First-principles data

ferroelectric Pca2_1 ZrO₂(111) film sandwiched between Ru(0001) electrodes under short-circuit conditions, 6 cation planes thick, hcp Ru strained to fit the film, abrupt single-domain model, polarization counted from cubic fluorite, with 1/2 H added for each outermost cation at its top interface, polarized toward the top interface, at the interface that the polarization points toward / r2SCAN+rVV10 (remark: not checked against measurements) / maximum O–cation rumpling at the film's termination (positive for O outward): 0.85 Å
ferroelectric Pca2_1 HfO₂(111) film sandwiched between Ru(0001) electrodes under short-circuit conditions, 6 cation planes thick, hcp Ru strained to fit the film, abrupt single-domain model, polarization counted from cubic fluorite, with 1/2 H added for each outermost cation at its top interface, polarized toward the top interface, at the interface that the polarization points toward / r2SCAN+rVV10 (remark: not checked against measurements) / maximum O–cation rumpling at the film's termination (positive for O outward): 0.85 Å